Relaxed structures from a DFT study of N on B's site at the perfect screw dislocation in BN (F-43m)

They can include metastable forms and reference structures, such as a clean host or a free molecule. Learned potentials proposed many of the starting structures, and made any amorphous part.

The defect in the perfect supercell (B287N289, charge -1, net moment 1 μB), relaxed in r2SCAN:
576
Lattice="13.2641 -12.5055 0 13.2641 12.5055 0 0 0 10.2107" pbc="T T T"
N 16.206 -6.773 -0.001
B 13.259 -6.254 -0.001
B 17.682 -6.244 0.003
N 13.256 -4.691 -0.001
N 17.651 -4.683 0.014
B 14.73 -4.169 0.001
B 19.123 -4.146 0.02
N 14.729 -2.606 0
N 19.113 -2.576 0.012
B 16.203 -2.083 0.001
B 20.597 -2.061 0.02
N 16.205 -0.519 0
N 20.613 -0.495 0.014
B 13.262 -0.001 -0.001
B 17.679 0.005 0.001
B 22.095 -0.004 0.003
N 17.682 1.568 0
N 22.102 1.564 -0.001
B 14.737 2.084 -0.001
B 19.155 2.088 0.001
N 10.323 3.64 -0.001
N 14.741 3.645 -0.001
N 19.157 3.651 -0.001
B 11.794 4.166 0
B 16.212 4.169 -0.001
B 20.631 4.17 -0.001
N 11.801 5.723 0.003
B 8.884 6.247 0.013
B 13.266 6.249 0
N 13.273 7.811 -0.001
B 10.334 8.298 0.013
N 9.001 7.702 0.188
B 12.521 -10.424 1.275
N 12.522 -8.859 1.275
N 16.945 -8.856 1.275
B 9.576 -8.337 1.275
B 13.997 -8.338 1.275
N 9.576 -6.773 1.275
N 13.995 -6.775 1.276
N 18.419 -6.772 1.275
B 6.63 -6.251 1.275
B 11.049 -6.253 1.275
B 15.469 -6.252 1.276
B 19.9 -6.244 1.273
N 6.631 -4.687 1.275
N 11.048 -4.69 1.275
N 15.46 -4.689 1.28
N 19.889 -4.695 1.277
B 8.103 -4.166 1.275
B 12.521 -4.169 1.276
B 16.931 -4.167 1.284
B 21.398 -4.191 1.266
N 3.683 -2.604 1.275
N 8.102 -2.604 1.275
N 12.521 -2.607 1.276
N 16.93 -2.601 1.282
N 21.371 -2.6 1.277
B 5.155 -2.081 1.275
B 9.576 -2.082 1.275
B 13.995 -2.085 1.276
B 18.403 -2.073 1.282
B 22.835 -2.094 1.273
N 0.733 -0.522 1.274
N 5.155 -0.518 1.275
N 9.577 -0.521 1.275
N 13.997 -0.523 1.276
N 18.41 -0.509 1.282
N 22.839 -0.522 1.275
B 2.205 0 1.275
B 6.629 0.005 1.275
B 11.052 -0.001 1.275
B 15.471 0 1.276
B 19.887 0.012 1.284
B 24.31 -0.006 1.274
N 2.206 1.564 1.275
N 6.63 1.566 1.274
N 11.055 1.558 1.275
N 15.473 1.563 1.276
N 19.889 1.574 1.28
N 24.313 1.562 1.275
B 3.681 2.087 1.275
B 8.105 2.089 1.274
B 12.528 2.082 1.275
B 16.946 2.086 1.276
B 21.366 2.085 1.277
N 8.108 3.647 1.275
N 12.533 3.64 1.276
N 16.949 3.649 1.276
N 21.367 3.65 1.276
B 5.158 4.175 1.274
B 9.592 4.156 1.285
B 14.004 4.166 1.276
B 18.421 4.171 1.276
N 9.604 5.689 1.3
N 14.009 5.728 1.276
N 18.423 5.734 1.275
B 11.069 6.24 1.286
B 15.477 6.252 1.275
N 11.1 7.805 1.3
N 15.48 7.815 1.275
B 12.542 8.328 1.285
B 16.948 8.338 1.275
N 12.527 9.896 1.275
B 13.995 10.418 1.274
B 19.163 -4.173 2.55
B 20.636 -2.09 2.55
N 13.259 -10.943 2.551
B 14.733 -10.422 2.551
N 10.313 -8.858 2.552
N 14.733 -8.858 2.551
B 11.786 -8.338 2.552
B 16.209 -8.335 2.551
N 7.367 -6.771 2.552
N 11.785 -6.774 2.552
N 16.206 -6.774 2.552
B 8.84 -6.252 2.552
B 13.259 -6.254 2.552
B 17.685 -6.25 2.552
N 8.839 -4.688 2.552
N 13.255 -4.691 2.553
N 17.677 -4.689 2.554
B 5.893 -4.166 2.551
B 10.312 -4.168 2.552
B 14.729 -4.169 2.554
N 5.893 -2.603 2.551
N 10.312 -2.605 2.552
N 14.728 -2.605 2.554
N 19.153 -2.603 2.551
N 23.582 -2.611 2.551
B 2.944 -2.083 2.551
B 7.365 -2.081 2.551
B 11.786 -2.085 2.552
B 16.203 -2.083 2.555
N 2.944 -0.52 2.551
N 7.366 -0.519 2.551
N 11.788 -0.525 2.551
N 16.204 -0.519 2.554
N 20.627 -0.517 2.554
N 25.051 -0.523 2.551
B 4.417 0.003 2.551
B 8.84 0.002 2.551
B 13.262 -0.002 2.552
B 17.68 0.004 2.555
B 22.102 -0.004 2.552
B 26.522 -0.003 2.551
N 4.418 1.565 2.551
N 8.842 1.561 2.551
N 13.265 1.559 2.552
N 17.681 1.568 2.554
N 22.103 1.564 2.552
B 5.894 2.089 2.551
B 10.32 2.078 2.554
B 14.738 2.083 2.552
B 19.155 2.089 2.554
B 23.576 2.082 2.551
N 5.894 3.649 2.551
N 10.326 3.629 2.557
N 14.742 3.645 2.552
N 19.157 3.652 2.553
B 7.373 4.173 2.55
B 11.798 4.16 2.555
B 16.212 4.169 2.552
B 20.63 4.17 2.552
N 7.373 5.729 2.551
N 11.808 5.718 2.558
N 16.216 5.732 2.551
B 8.857 6.245 2.557
B 13.274 6.247 2.555
B 17.686 6.255 2.552
N 8.85 7.808 2.578
N 13.284 7.811 2.557
N 17.687 7.818 2.551
B 10.327 8.324 2.557
B 14.744 8.334 2.554
N 14.738 9.9 2.551
B 11.786 10.414 2.55
B 12.522 -10.424 3.828
N 12.523 -8.859 3.828
N 16.945 -8.857 3.828
B 9.576 -8.338 3.828
B 13.997 -8.338 3.828
N 9.576 -6.773 3.828
N 13.995 -6.774 3.828
N 18.42 -6.773 3.828
B 6.63 -6.25 3.828
B 11.049 -6.253 3.828
B 15.471 -6.253 3.828
N 6.631 -4.687 3.828
N 11.048 -4.69 3.828
N 15.467 -4.69 3.829
N 19.895 -4.691 3.826
B 8.102 -4.166 3.828
B 12.521 -4.169 3.829
B 16.946 -4.169 3.828
B 21.384 -4.181 3.829
N 3.684 -2.603 3.828
N 8.102 -2.604 3.828
N 12.521 -2.607 3.829
N 16.941 -2.604 3.828
N 21.369 -2.607 3.826
B 5.155 -2.081 3.828
B 9.576 -2.083 3.828
B 13.995 -2.085 3.829
B 18.421 -2.086 3.826
B 22.842 -2.094 3.828
N 0.733 -0.522 3.828
N 5.155 -0.519 3.828
N 9.577 -0.522 3.828
N 13.997 -0.522 3.829
N 18.417 -0.518 3.828
N 22.841 -0.523 3.828
B 2.206 0 3.828
B 6.629 0.004 3.828
B 11.053 -0.003 3.828
B 15.47 0.001 3.829
B 19.893 -0.001 3.828
B 24.312 -0.005 3.828
N 2.206 1.564 3.828
N 6.63 1.565 3.828
N 11.056 1.553 3.828
N 15.473 1.563 3.829
N 19.892 1.567 3.829
N 24.313 1.562 3.828
B 3.681 2.087 3.828
B 8.106 2.087 3.828
B 12.53 2.079 3.828
B 16.946 2.087 3.829
B 21.366 2.083 3.828
N 8.108 3.645 3.828
N 12.536 3.638 3.828
N 16.949 3.65 3.829
N 21.367 3.649 3.828
B 5.158 4.172 3.828
B 9.588 4.162 3.829
B 14.006 4.165 3.828
B 18.421 4.172 3.829
N 9.592 5.717 3.828
N 14.012 5.726 3.828
N 18.423 5.735 3.828
B 11.064 6.244 3.829
B 6.638 6.254 3.828
B 15.479 6.252 3.828
N 11.069 7.807 3.828
N 15.484 7.815 3.828
B 12.535 8.329 3.829
B 16.95 8.338 3.828
N 12.529 9.896 3.828
B 13.997 10.418 3.828
N 13.259 -10.943 5.104
B 14.733 -10.422 5.104
N 10.313 -8.858 5.104
N 14.733 -8.858 5.104
B 11.786 -8.338 5.104
B 16.209 -8.335 5.104
N 7.367 -6.772 5.104
N 11.785 -6.774 5.104
N 16.207 -6.774 5.104
B 8.84 -6.252 5.104
B 13.26 -6.254 5.104
B 17.686 -6.251 5.104
N 8.839 -4.688 5.105
N 13.257 -4.691 5.104
N 17.68 -4.689 5.103
B 5.893 -4.166 5.105
B 10.312 -4.168 5.105
B 14.731 -4.169 5.103
B 19.166 -4.171 5.102
N 5.893 -2.603 5.104
N 10.312 -2.605 5.105
N 14.73 -2.606 5.103
N 19.154 -2.604 5.1
N 23.58 -2.611 5.103
B 2.944 -2.083 5.104
B 7.365 -2.081 5.104
B 11.786 -2.085 5.105
B 16.205 -2.084 5.102
B 20.636 -2.093 5.103
N 2.944 -0.52 5.104
N 7.366 -0.519 5.104
N 11.788 -0.524 5.105
N 16.206 -0.52 5.103
N 20.628 -0.519 5.103
N 25.05 -0.523 5.104
B 4.417 0.003 5.104
B 8.84 0.003 5.104
B 13.262 -0.002 5.105
B 17.681 0.002 5.102
B 22.103 -0.005 5.104
B 26.522 -0.003 5.104
N 4.418 1.565 5.104
N 8.842 1.562 5.104
N 13.265 1.559 5.105
N 17.682 1.567 5.104
N 22.103 1.564 5.104
B 5.894 2.089 5.104
B 10.32 2.08 5.103
B 14.738 2.083 5.105
B 19.156 2.087 5.104
B 23.576 2.081 5.104
N 5.894 3.65 5.104
N 10.326 3.632 5.1
N 14.742 3.645 5.105
N 19.157 3.651 5.104
B 7.373 4.174 5.105
B 11.797 4.162 5.102
B 16.212 4.169 5.105
B 20.631 4.17 5.104
N 7.372 5.731 5.103
N 11.806 5.72 5.099
N 16.216 5.732 5.105
B 8.858 6.248 5.103
B 13.271 6.248 5.102
B 17.686 6.255 5.105
N 8.85 7.809 5.077
N 13.281 7.811 5.1
N 17.687 7.818 5.105
B 10.324 8.322 5.103
B 14.742 8.334 5.103
N 14.738 9.9 5.104
B 11.785 10.413 5.105
B 12.521 -10.424 6.381
N 12.523 -8.859 6.381
N 16.945 -8.856 6.381
B 9.576 -8.338 6.381
B 13.997 -8.338 6.381
N 9.576 -6.773 6.381
N 13.996 -6.774 6.381
N 18.419 -6.771 6.38
B 6.63 -6.251 6.381
B 11.049 -6.253 6.381
B 15.471 -6.252 6.38
B 19.903 -6.243 6.383
N 6.631 -4.687 6.381
N 11.048 -4.69 6.381
N 15.465 -4.69 6.379
N 19.894 -4.688 6.375
B 8.103 -4.166 6.381
B 12.522 -4.169 6.38
B 16.939 -4.167 6.375
B 21.411 -4.2 6.401
N 3.683 -2.604 6.381
N 8.102 -2.603 6.381
N 12.522 -2.607 6.381
N 16.937 -2.602 6.376
N 21.366 -2.607 6.375
B 5.155 -2.081 6.381
B 9.576 -2.082 6.381
B 13.996 -2.085 6.38
B 18.411 -2.079 6.371
B 22.835 -2.097 6.383
N 0.732 -0.522 6.381
N 5.155 -0.518 6.381
N 9.577 -0.521 6.381
N 13.997 -0.523 6.381
N 18.413 -0.515 6.376
N 22.838 -0.523 6.38
B 2.205 0 6.381
B 6.629 0.005 6.381
B 11.052 0 6.381
B 15.472 0 6.38
B 19.89 0.005 6.376
B 24.31 -0.006 6.381
N 2.206 1.564 6.381
N 6.63 1.566 6.381
N 11.055 1.558 6.381
N 15.474 1.563 6.381
N 19.891 1.569 6.379
N 24.313 1.562 6.381
B 3.681 2.087 6.381
B 8.106 2.09 6.381
B 12.528 2.082 6.381
B 16.947 2.086 6.38
B 21.366 2.083 6.38
N 8.108 3.648 6.379
N 12.533 3.641 6.38
N 16.949 3.649 6.381
N 21.367 3.649 6.381
B 5.159 4.175 6.381
B 9.59 4.166 6.373
B 14.003 4.167 6.381
B 18.421 4.171 6.381
N 9.6 5.699 6.36
N 14.008 5.728 6.38
N 18.422 5.734 6.381
B 11.061 6.246 6.372
B 15.476 6.252 6.381
N 11.089 7.806 6.36
N 15.479 7.815 6.381
B 12.531 8.326 6.373
B 16.947 8.338 6.381
N 12.526 9.896 6.379
B 13.994 10.418 6.381
N 8.923 7.758 7.523
B 19.139 -4.151 7.621
N 19.136 -2.591 7.641
B 20.608 -2.075 7.621
B 8.865 6.296 7.642
B 10.281 8.299 7.641
N 13.258 -10.944 7.657
B 14.733 -10.422 7.657
N 10.312 -8.859 7.657
N 14.734 -8.858 7.657
B 11.786 -8.339 7.657
B 16.21 -8.334 7.657
N 7.367 -6.772 7.657
N 11.785 -6.775 7.657
N 16.207 -6.772 7.657
B 8.84 -6.252 7.657
B 13.259 -6.254 7.657
B 17.686 -6.245 7.655
N 8.839 -4.688 7.657
N 13.257 -4.691 7.657
N 17.668 -4.684 7.65
B 5.893 -4.166 7.657
B 10.312 -4.168 7.657
B 14.731 -4.169 7.656
N 5.893 -2.603 7.657
N 10.312 -2.605 7.657
N 14.73 -2.606 7.656
N 23.568 -2.619 7.654
B 2.942 -2.084 7.657
B 7.365 -2.081 7.657
B 11.787 -2.084 7.657
B 16.204 -2.084 7.655
N 2.944 -0.52 7.657
N 7.366 -0.518 7.657
N 11.788 -0.523 7.657
N 16.206 -0.52 7.656
N 20.619 -0.511 7.65
N 25.046 -0.527 7.657
B 4.418 0.004 7.657
B 8.841 0.004 7.657
B 13.262 -0.001 7.657
B 17.68 0.004 7.655
B 22.098 -0.007 7.655
B 26.519 -0.005 7.657
N 4.419 1.567 7.657
N 8.842 1.565 7.657
N 13.265 1.56 7.657
N 17.682 1.567 7.656
N 22.102 1.562 7.657
B 5.895 2.093 7.657
B 10.318 2.086 7.657
B 14.737 2.084 7.657
B 19.156 2.087 7.656
B 23.575 2.08 7.657
N 10.323 3.641 7.655
N 14.74 3.645 7.657
N 5.896 3.655 7.657
N 19.157 3.651 7.657
B 7.376 4.185 7.656
B 11.793 4.168 7.656
B 16.211 4.169 7.657
B 20.631 4.17 7.657
N 7.375 5.745 7.654
N 11.8 5.724 7.654
N 16.214 5.732 7.657
B 13.265 6.249 7.656
B 17.684 6.254 7.657
N 13.271 7.811 7.655
N 17.686 7.818 7.657
B 14.736 8.334 7.657
N 14.736 9.899 7.657
B 11.776 10.406 7.656
B 12.52 -10.426 8.933
N 12.521 -8.861 8.933
N 16.948 -8.851 8.933
B 9.576 -8.338 8.933
B 13.996 -8.338 8.933
N 9.576 -6.773 8.933
N 13.995 -6.775 8.933
N 18.429 -6.751 8.934
B 6.63 -6.251 8.933
B 11.049 -6.253 8.933
B 15.471 -6.252 8.933
N 6.63 -4.687 8.933
N 11.048 -4.69 8.933
N 15.463 -4.689 8.933
N 19.798 -4.629 8.919
B 8.103 -4.166 8.933
B 12.522 -4.169 8.933
B 16.936 -4.165 8.936
N 3.682 -2.604 8.933
N 8.103 -2.603 8.933
N 12.522 -2.607 8.933
N 16.934 -2.602 8.932
N 21.278 -2.537 8.919
B 5.154 -2.081 8.933
B 9.576 -2.082 8.933
B 13.996 -2.085 8.933
B 18.404 -2.074 8.936
B 22.83 -2.125 8.924
N 0.731 -0.523 8.933
N 5.155 -0.518 8.933
N 9.577 -0.52 8.933
N 13.998 -0.522 8.933
N 18.412 -0.512 8.932
N 22.823 -0.538 8.934
B 2.205 0 8.933
B 6.629 0.006 8.933
B 11.052 0 8.933
B 15.472 0 8.933
B 19.887 0.007 8.936
B 24.305 -0.014 8.933
N 2.207 1.565 8.933
N 6.631 1.568 8.933
N 11.055 1.559 8.933
N 15.474 1.563 8.933
N 19.89 1.57 8.933
N 24.309 1.557 8.933
B 3.683 2.09 8.933
B 8.107 2.093 8.933
B 12.528 2.084 8.933
B 16.946 2.086 8.933
B 21.366 2.084 8.934
N 12.532 3.643 8.933
N 16.948 3.649 8.933
N 21.367 3.649 8.933
N 8.109 3.653 8.932
B 5.164 4.182 8.933
B 9.587 4.178 8.93
B 14.002 4.167 8.933
B 18.421 4.171 8.933
N 9.596 5.726 8.932
N 14.006 5.728 8.933
N 18.422 5.734 8.933
B 6.663 6.276 8.924
B 11.055 6.25 8.932
B 15.475 6.252 8.933
N 11.063 7.801 8.932
N 15.478 7.815 8.933
B 12.519 8.325 8.93
B 16.947 8.338 8.933
N 12.522 9.893 8.932
B 13.992 10.416 8.933
N 20.971 -3.889 9.351
N 13.258 -10.945 10.209
B 14.733 -10.422 10.209
N 10.312 -8.859 10.209
N 14.733 -8.858 10.209
B 11.786 -8.339 10.21
B 16.209 -8.334 10.209
N 7.367 -6.772 10.21
N 11.785 -6.775 10.21
B 8.84 -6.252 10.21
N 8.839 -4.688 10.209
B 5.893 -4.166 10.209
B 10.312 -4.168 10.21
N 5.893 -2.603 10.209
N 10.312 -2.605 10.209
N 23.566 -2.623 10.206
B 2.943 -2.084 10.209
B 7.365 -2.081 10.209
B 11.786 -2.084 10.21
N 2.944 -0.519 10.209
N 7.366 -0.518 10.209
N 11.788 -0.523 10.209
N 25.046 -0.528 10.208
B 4.418 0.004 10.209
B 8.841 0.004 10.209
B 26.52 -0.005 10.209
N 4.419 1.567 10.209
N 8.842 1.564 10.209
N 13.265 1.56 10.209
B 5.895 2.092 10.209
B 10.319 2.085 10.209
B 23.575 2.081 10.21
N 5.896 3.655 10.208
B 7.376 4.183 10.206
N 7.379 5.749 10.206
N 16.214 5.732 10.209
B 17.685 6.254 10.209
N 17.686 7.818 10.209
B 14.737 8.334 10.209
N 14.736 9.899 10.209
B 11.777 10.407 10.206
